Within DFT (r2SCAN), SrGeN2 (space group I-42d) is found to have an optical permittivity ε_opt of 5.27, an ε0 − ε∞ of 9.13, a refraction index of 2.30, a birefringence of 0.109, a sub-gap reflectivity R of 0.155 and an electronic polarisability of 8.04 Å³ per formula unit.
Within hybrid DFT (HSE06), BaHfSeS2 (space group P4/mmm) is found to have an optical permittivity ε_opt of 7.80, a refraction index of 2.79, a birefringence of 0.019, a sub-gap reflectivity R of 0.224 and an electronic polarisability of 21.4 Å³ per formula unit.